First-principles data

Compound; Symmetry; Method; Mean intraband plasma frequency [eV]
monoclinic SnSe₃; P2₁/m; r2SCAN+rVV10, from the Fermi surface; 1.33
ZrPdGe; Pnma; r2SCAN, from the Fermi surface; 0.94
rhombohedral Ca₂Rh₃Ge; R3̄m; r2SCAN, from the Fermi surface; 4.21
orthorhombic HfZr₂O; Pnna; r2SCAN, from the Fermi surface; 2.86